Computed values

[DFT-r2SCAN] Ti-Zn-Ga compound Ti2ZnGa3 (#65): real permittivity ε′ at 633 nm = 5.9, ε″(633 nm) = 20
[DFT-r2SCAN] SrRh2Ga2B (strontium rhodium gallium boride) (#123): real permittivity ε′ at 633 nm = 2.0, ε″(633 nm) = 10
[DFT-r2SCAN] Nb5Ru4Si4 (I4/m): real permittivity ε′ at 633 nm = 2.9, ε″(633 nm) = 34
[DFT-r2SCAN] Sc-Zn compound ScZn12 (#139): real permittivity ε′ at 633 nm = 5.3, ε″(633 nm) = 32
[DFT-r2SCAN] Ca-Zr-Pt compound CaZrPt (#129): real permittivity ε′ at 633 nm = 1.7, ε″(633 nm) = 17
[DFT-r2SCAN] Sc-Rh compound Sc3Rh (#71): real permittivity ε′ at 633 nm = -1.2, ε″(633 nm) = 17
[DFT-r2SCAN] Ru-Rh-Zn compound RuRh6Zn (#123): real permittivity ε′ at 633 nm = -34, ε″(633 nm) = 37
[DFT-r2SCAN] W-Rh-Ir compound WRh5Ir4 (#1): real permittivity ε′ at 633 nm = -24, ε″(633 nm) = 41
[DFT-r2SCAN] RbAlSi (rubidium aluminum silicide) (#129): real permittivity ε′ at 633 nm = 14, ε″(633 nm) = 7.4
[DFT-r2SCAN] Ba-Mg-In-Al compound Ba2MgIn3Al4 (#115): real permittivity ε′ at 633 nm = 0.24, ε″(633 nm) = 32
[DFT-r2SCAN] Ni5ZnB2 (nickel zinc boride) (#71): real permittivity ε′ at 633 nm = -6.2, ε″(633 nm) = 18
[DFT-r2SCAN] Mg6Pd2Ag (P-3m1): real permittivity ε′ at 633 nm = -5.2, ε″(633 nm) = 12
[DFT-r2SCAN] Cu-Ti-Al compound Cu2TiAl (#225): real permittivity ε′ at 633 nm = 0.44, ε″(633 nm) = 13
[DFT-r2SCAN] Y-Ir-Cu compound Y3Ir8Cu (#160): real permittivity ε′ at 633 nm = -12, ε″(633 nm) = 40
[DFT-r2SCAN] Ru-Au-Al compound Ru2AuAl3 (#65): real permittivity ε′ at 633 nm = 4.5, ε″(633 nm) = 20
[DFT-r2SCAN] Co-Cu-Al compound Co3CuAl4 (#123): real permittivity ε′ at 633 nm = -2.1, ε″(633 nm) = 14